Q: What does RPBE at r²SCAN's lattice give for aluminum substituting for zinc (Al_{Zn}) in ZnO (zinc oxide) (charge +1, C3v symmetry, local vibrational mode: the 2nd highest of 5, mainly a stretch of O-Al) (remark: its lab check passed, but had no case like this)?
A: The harmonic vibrational frequency is 685 1/cm.

Task: estimate the r²SCAN+rVV10 result for the band of the bend of OH bonded to Si (mixed with the Si-O stretch of OH bonded to Si; bend of OH bonded to B; the highest in wavenumber of 3 such; 2 modes per cell) at the reacting site before the step B-O-H* + HfCl4 → B-O-HfCl3* + HCl (earlier: BCl3 binds at O-H and loses Cl as HCl, then H2O replaces the grafted group's Cl with OH, releasing HCl (twice)) on α-cristobalite SiO2(101) with 4.9 single silanols per nm² (1.6 nm² cell) (remark: such values missed their lab check in r2SCAN+rVV10).
Answer: intensity-weighted centroid of the harmonic frequencies 996 1/cm